DFT results

Within ωB97M-V//ωB97X-D3(BJ), the gas-phase dissociative electron attachment e⁻ + Ir(OMe)2 → Ir(OMe) + OCH3⁻ (remark: not checked against measurements; a ground state's spin is unsure) is found to have a thermodynamic threshold (T = 0 K) of 2.00 eV. The reaction C2H5O* → C2H4O + H* at a full inhibitor layer of ethanol (bound by EtOH → C2H5O* + ½ H2; 5.7 per nm²) on bare (0001) face of ruthenium (cell footprint 1.57 nm²) was studied in transition-state theory on rev-vdW-DF2//r2SCAN+rVV10 (remark: r2SCAN+rVV10 missed its lab check on layers' densities and losses), where its E<sub>a</sub>(forward, 250 °C) in the Arrhenius rate law equals 0.45 eV, its log10 of the forward rate constant in s⁻¹ at 250 °C equals 8.7, its base-10 logarithm of the reverse rate coefficient in s⁻¹ at 250 °C equals 7.6, its Arrhenius activation energy for product desorption into the gas phase at 250 °C equals 1.06 eV and its log10(k<sub>des</sub>/s⁻¹) of the gaseous product at 250 °C equals 8.1. Within rev-vdW-DF2, the band of the antisymmetric Si-H stretch of SiH3 bonded to Si (2 modes per cell) at the reacting site after the step Si2H6(g) → Si2H5* + H* (at the two atoms of one dimer (bare Si and bare Si)) on Si(001)-2×1 with all other surface sites capped by H (cell covering 2.4 square nanometres) (remark: the product may have lower forms) is found to have an intensity-weighted band center in the harmonic approximation of 2148 cm⁻¹. Within transition-state theory on HSE06-D3(BJ)//r2SCAN+rVV10, the reaction MoF6 → MoF5* + F* (opening one of the surface's Si-O bonds) on SiOCH, modeled as methylated amorphous SiO<sub>2</sub> with 2.8 Si-CH<sub>3</sub> and 1.4 OH per nm² (1.45 nm² periodic slab, gas held at 10 Pa) (remark: r2SCAN+rVV10 missed its lab check on sticking probabilities; one patch of a glass that a learned potential made; the product can fall back, so it assumes a further step that takes 1 s; the slab may have a lower form; with estimated vibrations) is found to have a log10(net TOF / s⁻¹) at 150 °C, without competing reactions of -8.2, a log10(net TOF / s⁻¹) at 250 °C, without competing reactions of -7.1, a log10(net TOF / s⁻¹) at 350 °C, without competing reactions of -7.9 and a log10(net TOF / s⁻¹) at 450 °C, without competing reactions of -8.7. A surface Cu atom (bonded to 9 Cu, and to Ti of the adsorbate; 0.2 Å below the adsorbate-free surface's top heavy atom) beside intact adsorbed TiBr4 on bare Cu(111) (coverage 1.14 per nm²) was studied in RPBE ΔSCF on r2SCAN+rVV10 geometries (remark: its lab check passed, but had no case like this), where its Cu 2p3/2 core-level binding energy (CLBE, Fermi-level reference, aligned to one measured peak) equals 933.22 eV and its Cu 2p3/2 CLS relative to the substrate component equals 0.41 eV. Within RPBE//r2SCAN+rVV10, the reaction Br(g) → Br(surface) on bare buckled-dimer Ge(100), p(2×2) cell, following bromine adsorption to 4.7 × 10¹⁴ cm⁻² (simulation cell with a 1.28 nm² cross-section parallel to the surface) (remark: r2SCAN+rVV10 missed its lab check on metals) is found to have an average ΔE of reaction over the coverage range from zero to the present coverage of -2.55 eV. Within r2SCAN+rVV10//rev-vdW-DF2, CH<sub>2</sub>CCH* dissociation to CHCCH* + H* at the (211) surface of rhodium (remark: not checked against measurements; the slab's lower magnetic state isn't used) is found to have a reaction energy relative to isolated adsorbed species, without coadsorbate interactions of -0.15 eV. Within r²SCAN, O at the Rh(111)/3C-SiC(111) coincidence interface with Si-terminated SiC (interfacial solute density of one atom per 0.75 nm², 4:3 surface cells in coincidence at 30°, SiC side strained by 0.7% and 0.7%) (remark: not checked against measurements; an idealized interface, with no sites tried inside the SiC) is found to have a ΔE<sub>seg</sub> for the lowest-energy segregation site, bulk Rh interstitial reference (negative = attractive) of -1.93 eV. Within transition-state theory on r2SCAN+rVV10, the reaction C3H9Si* + H2O → C3H10Si + OH* at a full inhibitor layer of chlorotrimethylsilane (bound by SiMe3Cl → SiC3H9* + Cl*; 2.0 per nm²) on bare W(110) (1.48 nm² cell, gas at 10 Pa) (remark: this method missed its lab check on layers' densities and losses; the products lie above the transition state) is found to have a log10 of the probability of reaction per gas-surface collision at 250 °C of -0.8. the gas-phase dissociative electron attachment e⁻ + InBr3(thf) → InBr3⁻ + THF (thf: tetrahydrofuran) was studied in ωB97M-V//ωB97X-D3(BJ) (remark: not checked against measurements), where its thermodynamic threshold (T = 0 K) equals -1.31 eV. Within rev-vdW-DF2, single Fe atom on free-standing monolayer 1H-TaS<sub>2</sub> with a single Ta vacancy (at its final position after adsorption) (remark: the same calculation in r2SCAN+rVV10 missed its lab check) is found to have a vertical distance from the sheet midplane of 0.00 Å. The initial uptake of Mo(C6H6)2 after the inhibitor butanethiol (100 Pa; a full layer wherever it stays) on bare TiN(100) versus amorphous SiO2 with 4.1 OH per nm² (precursor at 10 Pa) was studied in transition-state theory on optB88-vdW//r2SCAN+rVV10 (no better than guessing on published processes) (remark: r2SCAN+rVV10 missed its lab check on sticking probabilities; first steps on ideal surfaces, not a film's selectivity; one patch of a glass that a learned potential made; the limits are for a further step that takes 1 s or no time; the slab has a lower form; this approach missed its lab check on selectivity; uptake on SiO2 may be too low; uptake on TiN(100) may be too low), where its lower bound on log₁₀(r_TiN(100)/r_SiO<sub>2</sub>) at 150 °C equals -67.4, its lower bound on log₁₀(r_TiN(100)/r_SiO<sub>2</sub>) at 250 °C equals -54.7, its lower bound on log₁₀(r_TiN(100)/r_SiO<sub>2</sub>) at 350 °C equals -45.9, its log10(r_TiN(100)/r_SiO<sub>2</sub>) upper bound (150 °C) equals -64.0, its log10(r_TiN(100)/r_SiO<sub>2</sub>) upper bound (250 °C) equals -49.0 and its log10(r_TiN(100)/r_SiO<sub>2</sub>) upper bound (350 °C) equals -38.9. O_i defect in amorphous Ga-Zn oxide, cation ratio Ga:Zn = 5:1 (at a site where it rests at charge 0 as a peroxide ion, with O bonded to Ga at 1.84 Å, and O bonded to Ga at 1.87 Å, Ga at 1.93 Å, Fermi level at the conduction band minimum, against ½O2) was studied in HISS (remark: a learned potential made the glass; not checked against measurements, and a related check on crystals missed; one site in one model), where its formation energy of the defect in the 0 charge state equals 1.30 eV and its formation energy of the defect in the -2 charge state equals -2.95 eV. Within r²SCAN, an extra Zn atom in amorphous SiO2 with one OH group to six Si (charge +1, mean over cells' lowest sites) (remark: the glass is a bond-switching model) is found to have an atoms-in-molecules (AIM) charge on Zn of 0.82 e and a spin moment of the whole cell (N↑ − N↓) of 1 μB. wurtzite GaN alloyed with In at 25% of the cation sites (0 GPa, Ga<sub>36</sub>In<sub>12</sub>N<sub>48</sub> quasirandom supercell, single configuration) was studied in r2SCAN+rVV10 (remark: not checked against measurements), where its thickness coupling coefficient kt² equals 2.5 %. An O atom (bonded to H and C, and to Ti of the surface; donating an H bond to N) of intact adsorbed BuOH on clean TiN(100) surface (θ = 0.86 nm⁻²) was studied in r2SCAN on r2SCAN+rVV10 geometries (remark: the hole is probably overscreened in this small cell), where its O Bader charge (core-hole state, incl. hole charge) equals -0.90 e and its ΔN<sub>Bader</sub> of the adsorbate (core-hole state minus ground state, overestimates charge transfer) equals 0.61. a Pca2_1 ZrO<sub>2</sub> (001) slab in vacuum (6 cation layers) (polar c axis, -3% in-plane biaxial strain, unpassivated, face labels refer to the polarization before relaxation) was studied in LDA on r2SCAN+rVV10 geometries (remark: not checked against measurements; the film left that phase as it relaxed, and what it became depends on the search), where its slab excess energy over the equally strained bulk, divided by the combined area of both faces equals 1.639 J m⁻², its ΔE vs. unstrained bulk m-phase (P21/c) equals 502.9 meV per cation and its difference in vacuum energy level, positively poled face minus negatively poled face equals 0.00 eV. The ligand transfer F* + AlCl(CH3)2 → Cl* + AlF(CH3)2, which hands Cl to a top Ga atom (originally bonded to 3 F and 2 O; already with 1 Cl in place of as many F) on β-Ga<sub>2</sub>O<sub>3</sub>(010) slab with a fluorinated surface holding 11.6 F per nm² (simulation cell with a 1.37 nm² cross-section parallel to the surface) was studied in RPBE//r2SCAN+rVV10 (remark: not checked against measurements; other bonds change too; the surface is metastable, as it has a lower form), where its final-state energy before desorption, relative to the separated reactants equals -0.67 eV. the aqueous cleavage of the Si-N bond of Si(OH)3-N(CH3)2 (a cluster model of SiCN) by HF2⁻ (3 further explicit waters, etchant at 1 mol/L, associative path) was studied in LC-ωPBE-D3(BJ)/SMD//B3LYP-D4 (remark: this method missed its lab check), where its free energy of the pre-reaction complex with respect to the isolated reactants at 25 °C equals -8.3 kJ/mol, its free energy of the Si–F bond-forming transition state TS1 relative to the isolated reactants at 25 °C equals 21.1 kJ/mol, its G(adduct intermediate) − G(separated reactants) at 25 °C equals -38.3 kJ/mol, its ΔG<sub>TS2</sub> (Si-N breaking + H transfer, T = 25 °C, relative to the free reactants) equals -26.0 kJ/mol and its free energy of the product complex with respect to the isolated reactants at 25 °C equals -67.0 kJ/mol. TiBr<sub>4</sub> on an initially clean (110) surface of RuAl (coverage 1.00 per nm², reacted: split into TiBr3 (on Al and Ru) and Br (on Ru), 1 Br-Ti bond opened) was studied in vdW-DF2 (remark: the same calculation in r2SCAN+rVV10 missed its lab check; other products may be lower), where its reactive adsorption energy relative to the gas-phase molecule (negative = exothermic) equals -2.16 eV. Within TASK on r2SCAN geometries, R3m InGaZnO<sub>4</sub> with 25% of the In atoms replaced by Tl (3.1×10²¹ cm⁻³) (periodically doped crystal, Ga and Zn segregated by layer, neutral dopants, cell held at the pristine r2SCAN size and shape, no spin-orbit interaction) (remark: the same calculation in HSE06 missed its lab check) is found to have a calculated E<sub>g</sub>(doped) − E<sub>g</sub>(undoped), taken between host-like band edges of -0.427 eV. AlMe2Cl adsorbate on pristine Ti(0001) (molecular adsorption, coverage 0.84 nm⁻²) was studied in vdW-DF2 (remark: the same calculation in r2SCAN+rVV10 missed its lab check; counts from the monomer, though the vapour can be largely dimers; at best metastable, as a reacted form is lower in r2SCAN+rVV10), where its E<sub>ads</sub> (negative for stable adsorption) equals -0.91 eV. Ta<sub>4</sub>N (amorphous) (spin-unpolarized, bonds defined by d ≤ r<sub>cov</sub>(A) + r<sub>cov</sub>(B) + 0.45 Å) was studied in r²SCAN (remark: a learned potential made the glass), where its mean number of tantalum atoms coordinating each nitrogen atom equals 5.83, its mean number of nitrogen atoms coordinating each tantalum atom equals 1.46 and its Ta-Ta partial coordination number equals 12.63. Within DLPNO-CCSD(T)/CBS//B3LYP-D4 plus ωB97M-V/SMD solvation, the reaction H<sub>2</sub>O + Si(OH)<sub>3</sub>(SiH<sub>2</sub>OH) → SiH<sub>3</sub>(OH) + Si(OH)<sub>4</sub> in aqueous solution (1 M in pure H2O, no dissociation, no explicit solvent waters) (remark: checked against only a few measurements) is found to have a reaction Gibbs energy Δ<sub>r</sub>G at 25 °C of -135.7 kJ/mol. the gas-phase reaction PtCl2(CO)2 → PtCl2(CO) + CO was studied in a collision-limit estimate on PBE0-D3(BJ) with Lindemann falloff (remark: not checked against measurements), where its upper bound on the rate constant as log10(k/s⁻¹), 300 °C, 100 Pa N<sub>2</sub> equals -0.3. H<sub>2</sub>PO<sub>4</sub>⁻-induced splitting of MoO<sub>2</sub>(OH)-OMoO<sub>2</sub>OH (MoO<sub>3</sub> model cluster) at its Mo–O bond under aqueous conditions (3 additional explicit water molecules, 1 M etchant, pathway in which the metal first binds the incoming group) was studied in ωB97M-V/SMD//B3LYP-D4 (remark: this method missed its lab check; the vibrations don't confirm a saddle; includes the metal's uptake of water; the metal may hold too few waters; forms with a further bridge, which can be much lower, were left out), where its ΔG of TS2 vs. separated reactants (Mo–O cleavage, 25 °C) equals -3.5 kJ/mol. Within r²SCAN, N on O's site next to interstitial H in hexagonal La2O3 [P-3m1] (charge 0, at a 6-fold site of O, C3v symmetry, local vibrational mode: the highest of 2, mainly a stretch of N-H) is found to have a change in harmonic wavenumber upon deuteration at the defect's H site of -913.6 cm⁻¹, a harmonic isotopic frequency ratio ω_H/ω<sub>D</sub> (D substituted for the H atom of the defect) of 1.368 and an isotopic shift in harmonic frequency on replacing the defect's ¹⁴N with ¹⁵N of -7.5 cm⁻¹. Within B2GP-PLYP-D3(BJ)//ωB97X-D3(BJ), gaseous TiCpCl (name: chloro(cyclopentadienyl)titanium) (remark: not checked against measurements; a ground state's spin is unsure) is found to have an electron affinity E(optimized neutral) − E(optimized anion) of 0.53 eV and a first VDE of the corresponding monoanion of 0.56 eV. An O atom (bonded to 1 In and 2 Ga; 3.68 Å from the defect) at an O vacancy (charge +2; the missing O was bonded to 3 In; nearest metals In at 2.3 Å, In at 2.4 Å, In at 2.7 Å, Ga at 3.0 Å and Zn at 3.1 Å) in amorphous InGaZnO_x (In/Ga/Zn molar ratio 4/2/3) was studied in HSE06 on r2SCAN geometries (remark: such values missed their lab check; a learned potential made the glass; includes a lasting rearrangement of the glass), where its ¹⁷O NMR quadrupolar coupling parameter C_Q equals 3.84 MHz. Within HSE06 ΔSCF on r2SCAN geometries, a metal with a share of the trapped electrons at an O vacancy holding one H (charge -1; with two electrons trapped on metals) in amorphous InGaZnO_x (In/Ga/Zn molar ratio 1/3/6) (remark: not checked against measurements; a learned potential made the glass; some sites may ionize in a larger cell; some sites aren't minima in HSE06; some sites include a lasting rearrangement of the glass; most sites are probably less stable than at charge +1) is found to have a dispersion (1 s.d.) of gallium 2p core-level shifts among the 7 such sites occupied by gallium of 0.22 eV. One impact of a neutral 25 eV F atom on bare Mo(110) (incident along the normal, aimed at a point 0.1 Å from the highest Mo atom, on a line that passes 0.10 Å from Mo at the top and 1.47 Å from Mo 2.1 Å below the top, slab at 0 K, depths below the host's highest atom, negative above it) was studied in r2SCAN molecular dynamics (remark: one trajectory, not a mean), where its increase in potential energy at t = 0.5 fs equals -2.26 eV, its increase in potential energy at t = 4.3 fs equals -3.69 eV, its increase in potential energy at t = 7.9 fs equals -4.35 eV, its increase in potential energy at t = 12.8 fs equals 20.87 eV, its increase in potential energy at t = 19.7 fs equals -3.68 eV and its increase in potential energy at t = 24.8 fs equals -0.79 eV. the fcc Al Σ3 [1-10] ATGB with (441)/(225) planes was studied in r²SCAN (remark: this method missed its lab check), where its specific grain boundary energy equals 0.287 J m⁻² and its excess volume per unit area equals 0.21 Å.